Compound & Symmetry & System & Theory & Remark & Formation energy relative to the F_Al substitution [eV] \\
\hline
RuAl & Pm-3m & F at a vacancy of Ru near Ru on Al's site & DFT-PBEsol & not checked against measurements; it's magnetic in only some functionals & -1.59 \\